r2SCAN run on rhombohedral RuCuAl₄ (#166) finished: phonon-limited resistivity at 300 K = 18.8 μΩ cm
PBEsol run on tetragonal Ge₄Si (#139) finished: phonon-limited resistivity at 300 K = 18.4 μΩ cm
r2SCAN run on HfMoSi (P-62m) (remark: doubtful) finished: phonon-limited resistivity at 300 K = 121.9 μΩ cm
r2SCAN run on Ni2In2Ge (P-3m1) finished: phonon-limited resistivity at 300 K = 14.6 μΩ cm